Formula	Case	Method	Remark	Result
borophosphosilicate glass with three B and two P to 14 Si (modelled as Si28B6P4O75)	reaction P=O + HF → P(F)-OH of one molecule with one P=O bond, at one 1.45 Å bond picked as typical, with the attacked P bonded to O at 1.45, O at 1.54, O at 1.57 and O at 1.60 Å, and the double bond's O to 1 P, at the transition state	r²SCAN+rVV10	the glass is a bond-switching model; other bonds change too; the highest of 2 saddles	Bader charge on P at the site of attack 3.79 e; q$_{Bader}$(double-bond O) -1.44 e; Bader charge on the F atom of the molecule -0.80 e; Bader charge of the transferred hydrogen 0.69 e
P-doped amorphous SiO2 (PSG) with eight Si atoms for every P atom (simulation cell Si$_{32}$P$_{4}$O$_{74}$)	reaction P=O + NH3 → P(NH2)-OH of one molecule with one P=O bond, at one 1.46 Å bond picked as typical, with the attacked P bonded to O at 1.46, O at 1.55, O at 1.57 and O at 1.57 Å, and the double bond's O to 1 P, at the transition state	r²SCAN+rVV10	the glass is a bond-switching model	Bader charge on P at the site of attack 3.69 e; q$_{Bader}$(double-bond O) -1.42 e; Bader charge on the N atom of the molecule -1.42 e; Bader charge of the transferred hydrogen 0.59 e